Calculated properties

formula	space group	functional	result
rhombohedral Sr₃CaBr₈	R-3m	r2SCAN+rVV10	nearest-neighbour bond length d(Ca–Br) 2.93 Å; nearest-neighbour bond length d(Sr–Br) 3.02 Å
hexagonal Zr₅CAs₃	P6₃/mcm	r2SCAN	V_zz at the C nucleus -0.73 ×10²¹ V/m²; quadrupole asymmetry parameter for carbon 0.00; V_zz at the As nucleus 8.15 ×10²¹ V/m²; quadrupole asymmetry parameter for arsenic 0.69; magnitude of the As quadrupole coupling constant 61.3 MHz; highest-frequency As NQR line 33.0 MHz